{"formula": "CHf4N", "sg": "I41md, No. 109", "case": "(1 0 0) surface, 7.5 Å film", "xc": "GGA-PBEsol", "WF [eV]": 3.56}